Calculated properties

cesium barium cerium selenide Cs2BaCeSe4 (P2/m); HSE06 hybrid DFT; calculated VBM–CBM gap 1.57 eV